Calculations on the ZrSiO4 (101)–Pt (001) interface with r2SCAN+rVV10 (remark: this method failed a lab check: a work of adhesion's change between two substrates) yield an ideal work of separation of 1.55 J/m², a work of adhesion (lesser of the work of separation and twice the metal surface energy) of 1.55 J/m² and a wetting angle of 112 deg.

Calculations on Sc(0001) on Ti-ended Ti5Si3(0001) (Mn5Si3 structure) with r2SCAN+rVV10 yield an ideal work of separation of 2.89 J/m², a work of adhesion (lesser of the work of separation and twice the metal surface energy) of 2.89 J/m², a wetting angle of 22 deg and an interfacial spacing d of 1.56 angstrom.

Calculations on Pm-3m ScAl3(100) on R-3m CuGaO2(01-12) with r2SCAN+rVV10 (remark: this method failed a lab check: work of separation) yield an ideal work of separation of 1.77 J/m².

With r2SCAN+rVV10, we obtain for monoclinic HfO2 (11-1)/tetragonal HgCdTe2 (001) [zincblende (100)] an ideal work of separation of 0.36 J/m², a closest atomic contact across the interface of 2.56 angstrom and an interface dipole of 0.02 eV.

With r2SCAN+rVV10, we obtain for tetragonal CoPt (101)/tetragonal Li2CN2 (101) (remark: this method failed a lab check: work of separation) an ideal work of separation of 0.73 J/m².

With r2SCAN+rVV10, we obtain for hexagonal Nb3Te4 (10-10)/tetragonal TiAlN2 (001) [rock salt (100)] an ideal work of separation of 1.60 J/m², a closest atomic contact across the interface of 2.28 angstrom and a ΔΦ (Nb3Te4 relative to TiAlN2) of 1.88 eV.

With r2SCAN+rVV10, we obtain for hexagonal NbN (10-10)/trigonal La2O2Se (01-11) (remark: this method failed a lab check: work of separation) an ideal work of separation of 0.74 J/m².

With r2SCAN+rVV10, we obtain for R-3m Ba3V2O8(01-12) on Pbam PbZrO3(100) an ideal work of separation of 0.86 J/m², a closest atomic contact across the interface of 2.05 angstrom and an interface dipole of -0.06 eV.

Calculations on WC-type ZrTe (10-10)/cubic ScF3 (110) with r2SCAN+rVV10 (remark: this method failed a lab check: work of separation) yield an ideal work of separation of 0.52 J/m².

Calculations on hexagonal CuI (10-10)/trigonal La2O2Se (0001) with r2SCAN+rVV10 yield an ideal work of separation of 0.75 J/m², a closest atomic contact across the interface of 1.93 angstrom and an interface dipole of 1.24 eV.

Calculations on cubic ZnSe (110)/orthorhombic BaB2Se6 (001) with r2SCAN+rVV10 yield an ideal work of separation of 0.22 J/m², a closest atomic contact across the interface of 3.52 angstrom and an interface dipole of 0.00 eV.

Calculations on Pmn21 WTe2(001) on I4/mmm PbF4(001) with r2SCAN+rVV10 (remark: this method failed a lab check: work of separation) yield an ideal work of separation of 0.55 J/m².

With r2SCAN+rVV10, we obtain for hexagonal Mg (10-11)/zircon-type HfSiO4 (100) (remark: this method failed a lab check: work of separation) an ideal work of separation of 1.00 J/m².

With r2SCAN+rVV10, we obtain for Pnma BaCO3(101) on I-43d Bi4Ge3O12(100) an ideal work of separation of 0.80 J/m², a closest atomic contact across the interface of 1.90 angstrom and an interface dipole of -1.45 eV.

Calculations on P-3m1 BaMg2Sb2(0001) on P63/mmc LaSeF(0001) with r2SCAN+rVV10 yield an ideal work of separation of 0.69 J/m², a closest atomic contact across the interface of 1.92 angstrom and an interface dipole of 0.58 eV.

Calculations on Al(111) on PtSi(210) (MnP structure) with r2SCAN+rVV10 (remark: this method failed its lab check) yield an ideal work of separation of 2.41 J/m², a work of adhesion (lesser of the work of separation and twice the metal surface energy) of 2.06 J/m² and a wetting angle of 0 deg.

Calculations on fcc Rh (111)/hexagonal BaAgSb (0001) with r2SCAN+rVV10 (remark: this method failed a lab check: work of separation) yield an ideal work of separation of 1.00 J/m².

With r2SCAN+rVV10, we obtain for trigonal Ti2O (0001)/cubic ScAl3 (111) an ideal work of separation of 3.85 J/m², a closest atomic contact across the interface of 2.80 angstrom and a ΔΦ (Ti2O relative to ScAl3) of 0.43 eV.

Calculations on R-3m YOF(0001) on Cmce P(010) with r2SCAN+rVV10 yield an ideal work of separation of 0.29 J/m², a closest atomic contact across the interface of 3.00 angstrom and an interface dipole of -0.08 eV.

Calculations on the Ni2Si (100)–Pb (111) interface with r2SCAN+rVV10 yield an ideal work of separation of 1.78 J/m², a work of adhesion (lesser of the work of separation and twice the metal surface energy) of 0.93 J/m², a wetting angle of 0 deg and an interfacial spacing d of 1.84 angstrom.

With r2SCAN+rVV10, we obtain for the β-gallia-structured Ga2O3 (100)–Ir (111) interface (remark: this method failed a lab check: a work of adhesion's change between two substrates) an ideal work of separation of 0.93 J/m², a work of adhesion (lesser of the work of separation and twice the metal surface energy) of 0.93 J/m² and a wetting angle of 133 deg.

Calculations on P63mc BeO(11-20) on P3121 Te(10-10) with r2SCAN+rVV10 yield an ideal work of separation of 0.27 J/m², a closest atomic contact across the interface of 3.15 angstrom and an interface dipole of 0.08 eV.

With r2SCAN+rVV10, we obtain for rhombohedral KTbS2 (10-14)/rhombohedral TlBiS2 (10-14) an ideal work of separation of 0.93 J/m², a closest atomic contact across the interface of 2.76 angstrom and an interface dipole of -0.49 eV.

With r2SCAN+rVV10, we obtain for monoclinic MoO2 (10-1)/C15 YRh2 (110) an ideal work of separation of 2.71 J/m², a closest atomic contact across the interface of 2.12 angstrom and a ΔΦ (MoO2 relative to YRh2) of 2.76 eV.